Computed values

Task: estimate the AM05 result for a neutral Ge vacancy defect (site 2 of 2) in trigonal Zr2Ge (space group P31m, trigonal) (27-atom cell, Ge-rich) (remark: doubtful: it includes the strain energy of another functional's geometry).
Answer: defect formation enthalpy ΔH_f 4.08 eV

Task: estimate the r²SCAN result for a neutral Y vacancy in YPd5Te (space group P4/mmm) (28-atom cell, from the pure elements).
Answer: defect formation enthalpy ΔH_f 4.59 eV

Q: What does PET-OMat-S (machine-learned potential) give for a neutral Se vacancy defect (site 2 of 4) in monoclinic MoVPt2Se8 (space group P2, monoclinic) (24-atom cell, from the pure elements) (remark: doubtful: it includes the strain energy of another functional's geometry)?
A: The defect formation enthalpy ΔH_f is 0.81 eV.

Q: What does PET-OMat-S (machine-learned potential) give for a neutral Ga vacancy (next to 4 P) in Ga2PAs (space group P-4m2) (32-atom cell, from the pure elements)?
A: The defect formation enthalpy ΔH_f is 3.92 eV.